Simulation summary

We ran LC-ωPBE-D3(BJ)/SMD//B3LYP-D4 on the aqueous oxidation of the Si-As bond of SiF3-AsH2 (a cluster model of arsenic-doped silicon) by HO2⁻ (3 further explicit waters, etchant at 1 mol/L, multistep oxidation) (remark: this method missed its lab check) and found that its complexation free energy at 25 °C (reactant complex minus separated reactants) is 22.0 kJ mol⁻¹, its Gibbs free energy of the intermediate (adduct) relative to the separated reactants at 25 °C is -48.4 kJ mol⁻¹, its Gibbs free energy change from the free reactants to the second transition state (As–O bond forms as the Si–As and O–O bonds break and hydrogen is transferred) at 25 °C is 17.4 kJ mol⁻¹ and its Gibbs free energy change from the separated reactants to the product complex at 25 °C is -445.7 kJ mol⁻¹.

We ran r2SCAN ΔSCF on r2SCAN+rVV10 geometries on an N atom (in C12H29N3Ta; bonded to C and Ta) of the adsorbed product of the step N-H* + Ta(NtBu)(NEt2)3 → N-Ta(NtBu)(NEt2)2* + HNEt2 on β-Si3N4(0001) (6.0 NH2/nm², 6.0 NH/nm²) (θ = 0.67 nm⁻²) (remark: not checked against measurements; the product may have lower forms) and found that its core-level N 1s binding-energy shift (relative to N bonded to C and Ta in gaseous Ta(NtBu)(NEt2)3) is -0.78 eV, its initial-state part of the N 1s shift (relative to N bonded to C and Ta in gaseous Ta(NtBu)(NEt2)3) is 0.01 eV and its final-state (screening) part of the N 1s shift (relative to N bonded to C and Ta in gaseous Ta(NtBu)(NEt2)3) is -0.79 eV.

When the OH⁻-driven Si-O bond-breaking step of Si(CH3)2-O within the low-k organosilicate model ring Si(CH3)2O(SiH2O), in water (3 additional explicit water molecules, 1 M etchant, direct pathway without adduct formation) is calculated with LC-ωPBE-D3(BJ)/SMD//B3LYP-D4 (remark: this method missed its lab check; the change with temperature is unreliable), the log10 of the reaction rate per bond in 1/s from the Eyring equation at 80 °C with 1 M etchant is 5.2.

We ran DFT (r2SCAN) on an O vacancy with added 2 F near the interface of SiO2 on the polar faces of 4H-SiC (depth 0.7 Å from interface 2 into amorphous SiO2, 4H-SiC C face (000-1)) (remark: one site in one model; its depth differs with its charge; not checked against measurements) and found that its binding energy (positive if bound) relative to 2 separate atoms of interstitial F 7.3 Å into the 4H-SiC (Fermi level at the CBM of 4H-SiC) is 7.43 eV.

When an ordered monolayer of the phosphonic acid C8H19O3P (R-PO(OH)2 → RPO3* + H2, R = octyl) on clean Ta(110) (packing density 5.21 molecules/nm², 2 per supercell) is calculated with optB88-vdW on rev-vdW-DF2 geometries (remark: not checked against measurements; noisy by about 0.05 eV), the WF of the uncoated surface is 4.99 eV.

When the (10-11) symmetric tilt boundary of hcp ruthenium with tilt axis [1-210] (uniaxial tension normal to the boundary at 0 K, in-plane lattice fixed, 28-site bicrystal, narrowest width 2.7 Å, boundary spacing 14 Å) is calculated with DFT (r2SCAN) (remark: not checked against measurements), the ITS change from bulk (same loading direction, primitive cell) is -14.9 %.

We ran DFT (r2SCAN) on the C interstitial (C_i) in theta-Al2O3 (in the lowest-energy configuration along its migration path) (remark: not checked against measurements) and found that its relaxation volume in charge state -2 with the Fermi level at the valence band maximum is 14.9 Å3 and its charge-state -2 relaxation volume, Fermi level pinned to the conduction band edge is 0.5 Å3.

When the intermediate in the aqueous cleavage of the Ge-O bond of Ge(GeH3)2(OH)-OGeH3 (a cluster model of germanium's native oxide) by HF2⁻ (3 further explicit waters, etchant at 1 mol/L, associative path; at this point: adduct) is calculated with B3LYP-D4/C-PCM, the distance between the central Ge and the leaving O is 2.033 Å, the d(Ge–F) of the new bond is 2.073 Å and the angle between the newly formed bond and the leaving-group bond is 171 degrees.

When the band of the antisymmetric Ta-O stretch of OH bonded to Ta (mixed with the bend of OH bonded to Ta; one mode per cell) at the reacting site before the step Ta-O-H* + HfCl4 → Ta-O-HfCl3* + HCl (earlier: TaCl5 binds at O-H and loses Cl as HCl, then H2O replaces the grafted group's Cl with OH, releasing HCl (four times)) on α-cristobalite SiO2(101) with 4.9 single silanols per nm² (1.6 nm² cell) is calculated with r2SCAN+rVV10 (remark: such values missed their lab check in r2SCAN+rVV10), the harmonic normal-mode frequency is 542 cm-1.

We ran rev-vdW-DF2 on an adlayer of cod on Al/Cu-terminated θ-CuAl2(101) (1.41 nm² cell, cod: 1,5-cyclooctadiene) (remark: the surface itself rearranges; a forced packing, past saturation) and found that its work function Φ at 5.0 nm⁻² is 4.01 eV and its mean Bader partial charge summed over each adsorbate, at 5.0 adsorbates per square nanometer is -0.82 e.

We ran ωB97X-D3(BJ) on the metathesis reaction TaH3(CH3O)2 + SiH4 → TaH4(CH3O) + SiH3OCH3 in the gas phase and found that its activation entropy at 298 K and 1 bar relative to the separated reactants on the singlet surface is -159.5 J/(mol K) and its zero-point energy of the singlet transition state relative to the separated reactants is 11.7 kJ mol⁻¹.

We ran DFT (r2SCAN) on a Zn atom (bonded to 4 O; 3.74 Å from the defect) at an O vacancy (charge +2; the missing O was bonded to 1 In and 3 Ga; nearest metals Ga at 2.1 Å, Ga at 2.2 Å, Ga at 2.3 Å, In at 2.5 Å and Ga at 3.1 Å) in amorphous 1:4:1 indium-gallium-zinc oxide (remark: not checked against measurements; a learned potential made the glass; includes a lasting rearrangement of the glass; without the cell's charged background, about 0.2 eV higher per unit of positive charge; with the core hole its sign may differ) and found that its initial-state contribution to the Zn 1s binding energy shift from the average over Zn atoms in the defect-free film is 0.61 eV and its Zn 1s binding energy shift in the initial-state approximation, relative to the same atom without the defect is 0.33 eV.

When the TS of Mo-O bond scission in MoO2(OH)-OMoO2OH (MoO3 cluster model) via acid hydrolysis by H3O⁺ in aqueous solution (1 further explicit water, etchant at 1 mol/L, hydrolysis; at this point: Mo-O breaks and H transfer) is calculated with B3LYP-D4/C-PCM, the distance between the central Mo and the leaving O is 2.282 Å and the magnitude of the imaginary vibrational frequency is 510 cm-1.

We ran DFT (r2SCAN) on the Ir interstitial (Ir_i) in cubic NiSi2 [Fm-3m] (remark: not checked against measurements; it pushes an atom of Ni off its site) and found that its solution energy of Ir relative to bulk Ir is 0.17 eV.

We ran DFT (PBEsol) on non-polar orthorhombic (Pbcn) Hf0.5Zr0.5O2 with Sc on 3.12% of the cation sites and H on 1.56% of the anion sites (stress-free, one quasi-random Zr16Hf15ScO63H cell) (remark: not checked against measurements) and found that its shortest lattice parameter of the pseudocubic cell is 4.949 Å, its middle pseudocubic lattice parameter is 5.196 Å and its longest pseudocubic lattice parameter is 5.685 Å.

We ran ωB97X-D3(BJ) on the TS for the abstraction WOF4 + SiH3 → WOF3 + SiH3F in the gas phase (doublet pathway) and found that its magnitude of the imaginary vibrational frequency is 200 cm-1, its W···Si separation in the additional bonding contact between the reactants is 2.79 Å, its order of the additional tungsten-silicon bond between the two reacting species from Mayer analysis is 0.43, its sum of Hirshfeld atomic charges Σq over the fragment from reactant 1 is -0.12 e and its sum of atomic spin populations over the first reactant is 0.53.

When the recoil ejection of H3O from the surface of (-111) facet of monoclinic HfO2 with an added HBr loading of 10.7 per nm² on the formerly bare surface (0 K, 1.31 nm² cell, one trajectory, 6.125 eV kick of H3O as one unit along the outward surface normal, not covalently bound, O 1.57 Å beneath the topmost atom) is calculated with r2SCAN molecular dynamics, the maximum substrate atom displacement at the moment of H3O escape is 0.69 Å.

We ran r2SCAN molecular dynamics on a recoiling W atom in WS2 (2H polytype, bonded to 6 S, 150-atom cell at 0 K, at r2SCAN+rVV10's lattice, kicked about 3° off [-1010], 38° from pointing at a bonded neighbour, on a line that passes 1.5 Å from the S atom 1.9 Å ahead, one trajectory after a recoil of 32.6 eV) (remark: may be off, as a trajectory didn't conserve energy well) and found that its instantaneous KE of the primary recoil (t = 1060.04 fs) is 0.14 eV.

When an F atom (in C5HF6O2; bonded to C; one of 6 alike) of reacted hexafluoroacetylacetone (enol) (split into C5HF6O2 (on Ti) and H (on O)) on clean rutile TiO2(110) (θ = 0.87 nm⁻²) is calculated with r2SCAN+rVV10 (remark: other products may be lower), the F-C bond distance is 1.33 Å and the vertical distance above the highest heavy atom of the adsorbate-free surface is 2.9 Å.

We ran ωB97M-V//r2SCAN+rVV10 on the etch reaction CaF2(s) + 2 CO(g) → CaF2(CO)2(g) of bulk crystalline CaF2 [Fm-3m] (remark: only r2SCAN+rVV10 has a lab check's verdict) and found that its overall reaction energy, normalised to the number of atoms removed is 3.97 eV.

We ran DFT (r2SCAN) on an O atom (bonded to 3 In and 1 Ga; to 2 In and 1 Ga without the defect; 3.14 Å from the defect) at an O vacancy holding one H (charge +1; as H on metal; the missing O was bonded to 2 In, 1 Ga and 1 Zn; nearest metals Zn at 2.0 Å, In at 2.2 Å, In at 2.3 Å, Ga at 2.5 Å and In at 3.3 Å) in amorphous 1:2:1 indium-gallium-zinc oxide (remark: not checked against measurements; a learned potential made the glass; without the cell's charged background, about 0.2 eV higher per unit of positive charge; with the core hole its sign may differ) and found that its initial-state contribution to the O 1s binding energy shift from the average over O atoms in the defect-free film is -0.07 eV and its O 1s binding energy shift in the initial-state approximation, relative to the same atom without the defect is 0.19 eV.

We ran DD-PBE0 on HSE06 geometries on the Ga–vacancy complex (Ga_Al–V_Al) in wurtzite AlN (charge 0, spin 3/2, about Cs symmetry, nucleus: N with 3 Al at 1.86 Å, 3.37 Å from the atom with the most spin) and found that its ¹⁴N Fermi contact hyperfine constant is 10.0 MHz, its nitrogen-14 anisotropic hyperfine parameter (A∥ − a)/2 is 8.86 MHz, its CQ(¹⁴N) is 3.71 MHz and its atomic spin population (Voronoi partitioning) is 0.569 electrons.

When the gas-phase oxidative addition NbHCp2 + H2O → NbH2Cp2(OH) is calculated with ωB97M-V//ωB97X-D3(BJ) (remark: this method missed its lab check on activation energies), the enthalpy barrier at 298 K with respect to the free reactants on the singlet potential energy surface is 35.2 kJ mol⁻¹.

We ran TASK on interstitial oxygen near the interfaces of SiO2 with the two polar faces of Al0.25Ga0.75N (0.3 Å into the amorphous SiO2 from interface 2, the N face, (000-1), of Al0.25Ga0.75N against SiO2, bonded to 1 Ga + 1 O + 1 Si at charge +2, bonded to 1 Ga + 1 Si at charge -2) (remark: one site in one model; the defect moves or rebonds away from this site; the same calculation in HSE06 missed its lab check) and found that its effective correlation energy U for defect charge q = +1 is 0.90 eV.

When the reaction Al(acac)(CH3)* → Al(acac)* + CH3* on Pt(111) (acac: acetylacetonate) is calculated with non-spin-polarized r2SCAN+rVV10//rev-vdW-DF2 (remark: the same calculation in rev-vdW-DF2 missed its lab check; these minima needn't be the lowest), the forward barrier height from the neighboring reactant-side minimum to the saddle point is 0.137 eV and the reverse barrier from the local minimum just after the transition state is 0.368 eV.

When the CsCl-type RuAl Σ3 (111)[1-10] symmetric tilt boundary with Ag replacing Al (solute coverage 1.62 atoms/nm²) is calculated with DFT (r2SCAN) (remark: not checked against measurements), the lowest segregation energy relative to the same kind of site in bulk RuAl (negative if bound) is -1.33 eV.

When wet-chemical scission of the zirconium silicate model compound Zr(OSiH3)2(OH)–OSiH3 at its Zr–O bond by aqueous H2O2 along a pathway that conserves the O–O bond (microsolvated by 3 extra waters, 1 mol/L etchant, metal binds the entering ligand first) is calculated with ωB97M-V/SMD//B3LYP-D4 (remark: this method missed its lab check; the metal has fewer neighbors than in many solids, so may react far more easily than its film; the metal may hold too few waters; ωB97M-V's barriers on metals are below measured ones; forms with a further bridge, which can be much lower, were left out), the ΔE‡_elec(gas) contribution to ΔG‡ (25 °C) is 64.9 kJ mol⁻¹, the implicit-solvent correction to the activation free energy at 25 °C is -37.0 kJ mol⁻¹, the zero-point energy contribution to the Gibbs free energy of activation at 25 °C is 2.3 kJ mol⁻¹, the finite-temperature enthalpy correction to the Gibbs free energy barrier (without ZPVE) at 25 °C is -4.4 kJ mol⁻¹ and the −TΔS contribution to ΔG‡ at 25 °C is 10.9 kJ mol⁻¹.

When the Se–F complex (Se_Si–F_i) in diamond cubic Si (spin-polarized, total moment 0 μB at charge state +1 and 1 μB at charge state 0) is calculated with HISS (remark: it has rearranged away from the named sites; such values missed their lab check), the vertical absorption energy for exciting an electron from the defect at charge 0 to the conduction band is 0.07 eV, the Eem^vert (h⁺ capture, initial q = 0) is 1.35 eV and the E_opt (vertical), hole photoionization to the valence band from charge +1 is 1.38 eV.

We ran DFT (r2SCAN) on a Ga atom (bonded to 4 O; 3.21 Å from the defect) at an O vacancy holding one H (charge +1; as H on metal; the missing O was bonded to 2 In and 1 Ga; nearest metals In at 1.9 Å, In at 2.1 Å, Ga at 2.8 Å, Zn at 3.3 Å and Ga at 3.4 Å) in amorphous 1:3:2 indium-gallium-zinc oxide (remark: not checked against measurements; a learned potential made the glass; without the cell's charged background, about 0.2 eV higher per unit of positive charge; with the core hole its sign may differ) and found that its initial-state contribution to the Ga 1s binding energy shift from the average over Ga atoms in the defect-free film is -0.04 eV and its Ga 1s binding energy shift in the initial-state approximation, relative to the same atom without the defect is 0.02 eV.

We ran r2SCAN on r2SCAN+rVV10 geometries on the adsorbed product of the step N-H* + GaMe3 → N-GaMe2* + CH4 on (111)-oriented TiN with one NH on every N site of the next growth layer (θ = 1.08 nm⁻²) (remark: an idealized termination; the product may have lower forms) and found that its work function of the adsorbate-covered surface is 3.20 eV.

We ran hybrid DFT (HSE06) on C on O's site with added H near the interface of amorphous HfO2 on amorphous In3GaZn2O8 (2.5 Å into the amorphous In3GaZn2O8 from interface 1) (remark: one site in one model) and found that its net magnetic moment (spin only) in charge state +1 is 0.00 μ_B.

We ran HSE06 on r2SCAN geometries on an O atom (bonded to 1 In and 2 Ga; 3.69 Å from the defect) at an O vacancy with one H 4.8 Å away (charge -1; as H on metal; the missing O was bonded to 1 In and 2 Zn; the metals nearest to the vacant site are In at 1.4 Å, Zn at 2.0 Å, Zn at 2.5 Å, Zn at 3.1 Å and Zn at 3.3 Å) in amorphous 1:1:2 indium-gallium-zinc oxide (remark: such values missed their lab check; a learned potential made the glass; metals trap two of the electrons, and in HSE06 such forms are almost never as stable as charge +1) and found that its C_Q (e²qQ/h) of ¹⁷O is 5.06 MHz.